monoclinic zirconium oxide, Ba$_{Zr}$ center
functional: HSE06
distance from the Ba atom to its nearest neighbour, O (charge +2): 2.37 Å
displacement of the Ba atom from the lattice site (charge +2): 0.81 Å
distance from the Ba atom to its nearest neighbour, O (charge +1): 2.38 Å
displacement of the Ba atom from the lattice site (charge +1): 0.51 Å
distance from the Ba atom to its nearest neighbour, O (charge 0): 2.35 Å
displacement of the Ba atom from the lattice site (charge 0): 0.32 Å